DFT results

crystal; case; method; remark; lowest-energy charge state over the entire InP bandgap [e]
vacant oxygen site near the boundary between the HfO2 overlayer and indium-terminated InP(001); 3.3 Å into the amorphous HfO2 from interface 1, the upper cation-terminated (001) face of InP against HfO2, at a site bonded to 4 Hf; TASK; "one site in one model; shallow levels aren't counted; a lower structure may be missing"; 2
In dangling bond (backed by two P and one O) with Ge in place of the In near the interface of Al2O3 on In-terminated InP(001); depth 0.4 Å in InP from interface 1, upper cation-terminated InP(001)/Al2O3 interface; DFT-HSE06; "one site in one model; shallow levels aren't counted"; 0.00